Task: estimate the rev-vdW-DF2 result for an adatom of K on free-standing monolayer GaSe (remark: depends on the cell's size; its spin or shape changed in this method; not checked against measurements).
Answer: binding energy of the free neutral atom to the sheet (positive if bound) 1.52 eV

Task: estimate the HSE06 result for Zr adsorbed on free-standing single-layer 2H-MoTe2 (remark: the same atoms are lower as another defect; not checked against measurements).
Answer: binding energy of the free neutral atom to the sheet (positive if bound) 1.98 eV

Q: What does HSE06 give for an adatom of Ni on free-standing monolayer 2H-WTe2 (remark: the same atoms are lower as another defect; not checked against measurements)?
A: The binding energy of the free neutral atom to the sheet (positive if bound) is 1.57 eV.

Q: What does HSE06 give for interstitial W inside the layer in free-standing monolayer WSi2N4 (remark: the same atoms are lower as another defect; not checked against measurements)?
A: The binding energy of the free neutral atom to the sheet (positive if bound) is -2.94 eV.

Task: estimate the r2SCAN+rVV10 result for Zr adsorbed on free-standing single-layer 2H-MoSe2 (remark: the same atoms are lower as another defect; not checked against measurements).
Answer: binding energy of the free neutral atom to the sheet (positive if bound) 2.40 eV